First-principles data

- ordered Ca2SiSe3.5S0.5 in Pm, +1.6% (100) biaxial strain: r2SCAN (remark: without LO-TO splitting) top zone-centre optical mode 477 cm⁻¹
- dinickel boride (Ni2B) in I4/mcm, ε_biax = +2% in the (001) plane, all other strains zero: HSE03 (remark: without LO-TO splitting) top zone-centre optical mode 409 cm⁻¹
- nickel diselenide (NiSe2) in P-3m1, -2.4% (0001) biaxial strain: r²SCAN+D3(BJ) (remark: without LO-TO splitting) top zone-centre optical mode 290 cm⁻¹
- ordered InAs0.8Sb0.2 in R3m: PET-OMAD-S (machine-learned potential) (remark: without LO-TO splitting) top zone-centre optical mode 216 cm⁻¹
- ordered Mg0.5Hg0.5SnP2 in I-4, +0.8% [001] uniaxial strain: r2SCAN (remark: without LO-TO splitting) top zone-centre optical mode 365 cm⁻¹
- ScNiAs in F-43m: PET-OMat-S (machine-learned potential) (remark: without LO-TO splitting) top zone-centre optical mode 263 cm⁻¹
- ZnPbF6 in R-3, +1% [1-100] uniaxial strain: r2SCAN (remark: without LO-TO splitting) top zone-centre optical mode 545 cm⁻¹
- Y2PtNi in P4/mmm: MACE-MPA-0 (machine-learned potential) (remark: without LO-TO splitting) top zone-centre optical mode 160 cm⁻¹